DFT results

Q: What does HSE give for tetragonal HfSnC2 (P-4m2, No. 115) (remark: doubtful: it includes the strain energy of another functional's geometry)?
A: The excess enthalpy over a mechanical mixture of F-43m HfC and F-43m SnC is 74.47 meV per atom.